Simulation summary

Sr₃CaCu in P2₁/m / DFT (r2SCAN) / EFG Vzz (Ca) 0.56 ×10²¹ V/m² / asymmetry parameter of the electric field gradient at Ca 0.78 / Ca NQCC (absolute value) 0.555 MHz / frequency of the uppermost Ca NQR line 0.111 MHz / EFG Vzz (Cu) 3.32 ×10²¹ V/m² / asymmetry parameter of the electric field gradient at Cu 0.65
rock-salt VN / r²SCAN0 / heat of formation -1.6 eV per atom [measured: formation enthalpy = -217.3 kJ/mol (B1)]
Ho₃Os in Pnma / DFT (r2SCAN) / EFG Vzz (Os) 13.9 ×10²¹ V/m² / asymmetry parameter of the electric field gradient at Os 0.14 / Os NQCC (absolute value) 289 MHz / frequency of the uppermost Os NQR line 145 MHz
Zn₂P₂S₇ in C2 / DFT (r2SCAN) / vibrational free energy at 298 K 8 meV/atom
Li₈PbO₆ in R3̄, valence-band holes / HSE06+SOC / Seebeck coefficient S at T = 900 K and doping concentration 1e+18 cm⁻³ 883 uV/K / Seebeck coefficient S at T = 900 K and doping concentration 1e+19 cm⁻³ 685 uV/K / Seebeck coefficient S at T = 900 K and doping concentration 1e+20 cm⁻³ 487 uV/K / Seebeck coefficient S at T = 900 K and doping concentration 1e+21 cm⁻³ 288 uV/K
AgHgRhF₆ in P3̄1c / DFT (r2SCAN) / EFG Vzz (Hg) 17.2 ×10²¹ V/m² / asymmetry parameter of the electric field gradient at Hg 0.00 / Hg NQCC (absolute value) 161 MHz / frequency of the uppermost Hg NQR line 80.4 MHz
Ba3BiHf2O9 in P-3m1 / DFT (r2SCAN) / magnetic moment per atom 0.0 Bohr magnetons per atom
NaNO₃(0001) (R3̄c)/ZnSiO₃(100) (C2/c) interface / r²SCAN+rVV10 / interface dipole (ID) 0.74 eV
Sr₅Mo₂N₇ in P1̄ / HSE06+SOC / intrinsic S(900 K) along the σ_max axis -956 uV/K / intrinsic thermopower along the second most conductive direction at 900 K -880 uV/K / intrinsic thermopower along the third most conductive direction at 900 K -1224 uV/K
Y5Ir2Bi in I4/mcm, 193Ir Mössbauer spectrum / DFT (r2SCAN) / Ir Mössbauer isomer shift with respect to iridium metal 2.29 mm/s / quadrupole splitting (QS) at the Ir site 1.86 mm/s / EFG Vzz (Ir) 11.5 ×10²¹ V/m² / asymmetry parameter of the electric field gradient at Ir 0.54
YSc₂N₃ in P3̄m1, point defect Y_Sc, in the growth that favours it most / r²SCAN with HSE06 band edges / formation energy in the 0 charge state with the Fermi level at the valence band maximum 0.23 eV
cubic perovskite PbVO₃ / r²SCAN+U / Pugh's ductility index (B/G) 2.53
Ba₂Mg₅Zn₄ in C2/m / DFT (r2SCAN) / 22 component of the elastic stiffness tensor in Voigt notation 42.1 GPa
SrAl12O19 in P63/mmc, electrons / r²SCAN+SOC / Seebeck coefficient S at T = 600 K and doping concentration 1e+18 cm⁻³ -482 uV/K / Seebeck coefficient S at T = 600 K and doping concentration 1e+19 cm⁻³ -287 uV/K / Seebeck coefficient S at T = 600 K and doping concentration 1e+20 cm⁻³ -116 uV/K
PbCdO3 in Pnma, holes / r²SCAN+SOC (remark: The undoped crystal's own electrons and holes change the coefficient by 10 μV/K or more up to 10¹⁹ per cm³ at 300 K, up to 10²⁰ at 600 K and up to 10²¹ at 900 K, and the second set's often at heavier doping and lower temperature too. Those values, of which some even have their sign reversed, hang on the gap, and on giving electrons and holes the same relaxation time. r2SCAN usually makes a gap too narrow) / Seebeck coefficient S at T = 600 K and doping concentration 1e+20 cm⁻³ 123 uV/K
CaAg2F8 in I422 / DFT (r2SCAN) / r.m.s. amplitude of thermal vibration of Ag along the c-axis at T = 298 K 0.117 Å / rms displacement of Ag perpendicular to c at 298 K 0.098 Å / r.m.s. amplitude of thermal vibration of Ca along the c-axis at T = 298 K 0.096 Å / rms displacement of Ca perpendicular to c at 298 K 0.110 Å / r.m.s. amplitude of thermal vibration of F along the c-axis at T = 298 K 0.153 Å / rms displacement of F perpendicular to c at 298 K 0.137 Å
Zn₂SiO₄ phase II, valence-band holes / HSE06+SOC (remark: The holes are so heavy that they may hop rather than move in bands, which the calculation assumes) / Seebeck coefficient S at T = 900 K and doping concentration 1e+18 cm⁻³ 891 uV/K / Seebeck coefficient S at T = 900 K and doping concentration 1e+19 cm⁻³ 693 uV/K / Seebeck coefficient S at T = 900 K and doping concentration 1e+20 cm⁻³ 494 uV/K / Seebeck coefficient S at T = 900 K and doping concentration 1e+21 cm⁻³ 296 uV/K
Y2ScPtGa3Ge2 in Amm2 / DFT (r2SCAN) / asymmetry parameter of the electric field gradient at Y 0.42
Sn₅Se₇ in C2/m, negative charge carriers (e⁻) / HSE06+SOC / Seebeck coefficient S at T = 900 K and doping concentration 1e+18 cm⁻³ 8 uV/K / Seebeck coefficient S at T = 900 K and doping concentration 1e+19 cm⁻³ 7 uV/K / Seebeck coefficient S at T = 900 K and doping concentration 1e+20 cm⁻³ 2 uV/K
TeSe3O in P1 / r²SCAN+rVV10 and r²SCAN / polaron effective mass mp* (holes) 1.6 mₑ
Sr₂Pt₃AuSn₄ in P4̄m2, Au-197 Moessbauer spectrometry / DFT (r2SCAN) / quadrupole splitting (QS) at the Au site 0.35 mm/s / EFG Vzz (Au) 3.29 ×10²¹ V/m² / asymmetry parameter of the electric field gradient at Au 0.00
PdPt₃Te₈ in C2/m / r²SCAN+rVV10 / asymmetry parameter of the electric field gradient at Pd 0.16
ScPtAg in Cmcm / DFT (r2SCAN) / EFG Vzz (Pt) 16.6 ×10²¹ V/m² / asymmetry parameter of the electric field gradient at Pt 0.52
2D heterostructure WS₂/PbI₂ / r²SCAN+rVV10 with HSE06 band edges / CBO (WS₂ relative to PbI₂) 0.520 eV
Ni₃CuN in Pm3̄m / DFT (r2SCAN) / spin-wave stiffness constant D 889 meV Å² / exchange stiffness coefficient 7.5 pJ/m
La5AuGa4Al15 in I4mm, 197Au Mössbauer spectrum / DFT (r2SCAN) / quadrupole splitting (QS) at the Au site 0.07 mm/s / EFG Vzz (Au) 0.67 ×10²¹ V/m² / asymmetry parameter of the electric field gradient at Au 0.00
SrHg2F8 in I422 / DFT (r2SCAN) / EFG Vzz (Hg) 20.7 ×10²¹ V/m² / asymmetry parameter of the electric field gradient at Hg 0.49
Ti₂MoMn in P4/mmm / DFT (r2SCAN) (remark: With all its spins parallel, the crystal lies 33 meV per spin above this order in r2SCAN, which is far more than in the model. So its spins don't follow the model, and none of these values can be relied on) / θCW 740 K
Ca5(PO4)3F in P63/m, at 300 K / DFT (r2SCAN) / median MFP of heat-carrying phonons 6.1 nm / median lifetime of the phonons responsible for heat conduction 1.6 ps
RbAuSe in Pmma, Au-197 Moessbauer spectrometry / r²SCAN+rVV10 / quadrupole splitting (QS) at the Au site -4.76 mm/s / EFG Vzz (Au) -43.6 ×10²¹ V/m² / asymmetry parameter of the electric field gradient at Au 0.42
Ruddlesden-Popper Sr2HfO4 in I4/mmm, Al on Hf's site / r²SCAN with HSE06 band edges (remark: further charges may be stable; The perfect crystal gains by a distortion that a defect or a carrier set off in another calculation, so it is probably unstable at 0 K, and these numbers are for the undistorted form) / acceptor ionization energy (0/1-) 1.19 eV / E_CBM - E(0/1-) 4.08 eV
Rb in Im3̄m / revPBE+D3 / effective isotropic shear modulus μ 1.06 GPa / orientation-averaged Young's modulus 2.82 GPa / orientation-averaged Poisson's ratio 0.336 / single-crystal elastic constant C11 3.3 GPa / single-crystal elastic constant C12 2.6 GPa / single-crystal elastic constant C13 2.6 GPa [measured: shear modulus = 0.91 GPa (bcc, 298 K), Young's modulus = 2.3 GPa, Poisson's ratio = 0.3 (bcc, 298 K), C11 = 2.96 GPa (cubic, single crystal, 170 K), C12 = 2.44 GPa (single crystal, 298 K)]